Formula & Space group & System & Functional & Remark & Result \\
\hline
Al₇Co₂Fe₂ & C2/m & (0 1 0) facet, 7.4 Å film & MS1 & doubtful: it includes the strain energy of another functional's geometry & surface energy σ 2.1 J m⁻² \\
Ni₂AgCuBa₂F₁₂ & C2 & - & MS0 & doubtful: it includes the strain energy of another functional's geometry & E_f -2.5 eV/atom \\
TaHf₄SSe₉ & P1 & neutral missing selenium atom (site 9 of 9), 30-atom cell, from the pure elements & PET-OMAD-S (machine-learned potential) & doubtful: it includes the strain energy of another functional's geometry & E_form 3.0 eV \\
CeLi₂N₂ & P3̄m1 & - & PBEsol & - & calculated band gap 1.2 eV \\
Zn₃Cd₃S₄Se₂ & C2 & (1 0 0) facet, 12.1 Å film & HSE06 & - & calculated smallest direct gap 2.697 eV \\
Hf3AuGa3 & C2/m & - & SCAN+rVV10 & - & DOS near E_F (about ±0.4 eV) 0.508 states/eV per atom \\
CoFe₃B₄ & Cm & - & RPA@PBEsol & doubtful: it includes the strain energy of another functional's geometry & enthalpy of mixing ΔH_mix from the Cmcm end members FeB and CoB 36.89 meV atom⁻¹ \\
YbP & Fm-3m & neutral P vacancy, 32-atom cell, P-rich & PBEsol & - & E_form 1.8 eV \\
Ta4V2Si5 & C2/c & Sb substituting for Si (next to 3 Si, 5 Ta and 2 V), 1 in 20 & r²SCAN+SOC & doubtful: it includes the strain energy of another functional's geometry & substitutional energy 2.4 eV \\
Ir2Co3 & I4/mmm & - & PBEsol+DMFT & - & maximum long-time d-shell magnetic moment in the paramagnetic phase 1.104 μB; largest unscreened (instantaneous) d-shell local moment 1.705 μB; mass enhancement factor 2.375 \\
yttrium monocarbide (YC) & C2/m & (0 1 0) facet, 7.0 Å film & HSE06 & - & work function φ 3.1 eV \\
In2GaTe3 & C2/m & (100) surface, 6.4 Å film & MACE-MPA-0 (machine-learned potential) & - & surface energy σ 0.3 J m⁻² \\